Simulation summary

formula; symmetry; system; method; remark; relative resistivity change in a transverse magnetic field (orbital effect, averaged over three axes, B times mean free path of 100 T nm) [%]; relative resistivity change in a transverse magnetic field (orbital effect, averaged over three axes, B times mean free path of 1000 T nm) [%]; orbital magnetoresistance with field parallel to current (average of three axes, B times mean free path = 100 T nm) [%]; orbital magnetoresistance with field parallel to current (average of three axes, B times mean free path = 1000 T nm) [%]
YIrSi3; I4mm; r²SCAN geometry; r2SCAN + Boltzmann transport with a constant mean free path; not checked against measurements; 0.89; 29; 0.29; 9.6
hexagonal Laves phase CaMg2; -; r²SCAN geometry; PBEsol + Boltzmann transport with a constant mean free path; not checked against measurements; 7.0; 120; 3.1; 35
ZrPdSb; Pnma; r2SCAN structure, axes b < a < c; r2SCAN + Boltzmann transport with a constant mean free path; not checked against measurements; 3.4; 67; 1.7; 32
KNi2In9; P6/mmm; r²SCAN geometry; r2SCAN + spin-orbit coupling + Boltzmann transport with a constant mean free path; not checked against measurements; 2.9; 69; 1.2; 20
Li2AuGa; F-43m; r²SCAN geometry; r2SCAN + spin-orbit coupling + Boltzmann transport with a constant mean free path; not checked against measurements; 0.34; 15; 0.27; 8.8
La4MgIr; F-43m; r²SCAN geometry; PBEsol + Boltzmann transport with a constant mean free path; not checked against measurements; 3.2; 92; 1.3; 14
LaAg2Si2; I4/mmm; r²SCAN geometry; HSE06 + Boltzmann transport with a constant mean free path; not checked against measurements; 0.69; 20; 0.47; 15
ScCuSi; Pnma; r2SCAN-relaxed structure, b < a < c; HSE06 + Boltzmann transport with a constant mean free path; not checked against measurements; 3.2; 72; 0.83; 11
L10 PtZn; P4/mmm; r2SCAN structure; HSE06 + Boltzmann transport with a constant mean free path; not checked against measurements; 0.39; 16; 0.076; 1.7
MgAg2Zn; Fm-3m; r²SCAN geometry; r2SCAN + Boltzmann transport with a constant mean free path; not checked against measurements; 0.79; 22; 0.27; 9.6
LiIrB; Fddd; r2SCAN-relaxed structure, a < b < c; r2SCAN + Boltzmann transport with a constant mean free path; not checked against measurements; 1.4; 55; 0.45; 8.0
LuNiGe3; Cmmm; r2SCAN structure, axes c < a < b; HSE06 + Boltzmann transport with a constant mean free path; not checked against measurements; 2.4; 62; 0.87; 16
mercury (Hg); P6/mmm; r²SCAN geometry; r2SCAN + spin-orbit coupling + Boltzmann transport with a constant mean free path; "not checked against measurements; the lattice has imaginary phonons at 295 K in one or more functionals"; 1.1; 45; 0.20; 5.5
Li2PtIn; F-43m; r2SCAN structure; r2SCAN + spin-orbit coupling + Boltzmann transport with a constant mean free path; not checked against measurements; 0.30; 16; 0.14; 6.5
Cu3Au-type NbIr3; -; r²SCAN geometry; r2SCAN + spin-orbit coupling + Boltzmann transport with a constant mean free path; not checked against measurements; 0.38; 23; 0.036; 1.0
TlCu4S3; P4/mmm; r2SCAN structure; HSE06 + Boltzmann transport with a constant mean free path; not checked against measurements; 1.4; 49; 0.73; 15
L12 TiPd3; Pm-3m; r²SCAN geometry; LAK + Boltzmann transport with a constant mean free path; not checked against measurements; 0.66; 36; 0.11; 0.55
HfCo3B2; P6/mmm; r2SCAN structure; r2SCAN + spin-orbit coupling + Boltzmann transport with a constant mean free path; "not checked against measurements; the lattice has imaginary phonons at 295 K in one or more functionals"; 1.9; 41; 1.1; 19
ScAuSi; P-6m2; r2SCAN structure; LAK + Boltzmann transport with a constant mean free path; not checked against measurements; 1.1; 85; 0.086; 2.0
LuRh3C; Pm-3m; r2SCAN structure; r2SCAN + spin-orbit coupling + Boltzmann transport with a constant mean free path; not checked against measurements; 1.3; 75; 0.12; 1.3
Au3Cd5; I4/mcm; r²SCAN geometry; HSE06 + Boltzmann transport with a constant mean free path; not checked against measurements; 3.8; 65; 2.8; 41
K3Au5In; Imma; at the r2SCAN equilibrium geometry, lattice constants ordered a < c < b; r2SCAN + Boltzmann transport with a constant mean free path; not checked against measurements; 4.6; 88; 2.8; 34
LuB2C; Pbam; r2SCAN structure, axes c < a < b; r2SCAN + spin-orbit coupling + Boltzmann transport with a constant mean free path; not checked against measurements; 3.2; 64; 0.62; 14
Ca2Ni3Ge2; Pmma; r2SCAN structure, axes b < c < a; r2SCAN + Boltzmann transport with a constant mean free path; not checked against measurements; 2.4; 54; 1.3; 17